Computed values

With r²SCAN+U+rVV10, we obtain for double perovskite Cs2NaFeCl6 a first-order pressure coefficient of the electronic gap of 2.5 meV/GPa, a theoretical dE_g/d ln V of -0.07 eV, a theoretical derivative of the smallest direct gap with respect to ln V of -0.07 eV, a d ln μ/d ln V of the magnetic moment μ of 0.02 and a bulk modulus of elasticity of 27.0 GPa.
With r²SCAN, we obtain for monazite-type PrVO4 (remark: 4f levels left out) a first-order pressure coefficient of the electronic gap of 8.3 meV/GPa, a theoretical dE_g/d ln V of -0.92 eV, a theoretical derivative of the smallest direct gap with respect to ln V of -1.45 eV and a bulk modulus of elasticity of 111 GPa.
Calculations on La2Fe2S5 (Cmc21) with r²SCAN yield a first-order pressure coefficient of the electronic gap of -0.9 meV/GPa, a theoretical dE_g/d ln V of 0.07 eV, a theoretical derivative of the smallest direct gap with respect to ln V of 0.06 eV, a d ln μ/d ln V of the magnetic moment μ of 0.09 and a bulk modulus of elasticity of 77.7 GPa.
With r²SCAN+rVV10, we obtain for C10H26IKN2O6 (P-1) a first-order pressure coefficient of the electronic gap of -24.4 meV/GPa, a theoretical dE_g/d ln V of 0.34 eV and a bulk modulus of elasticity of 14.0 GPa.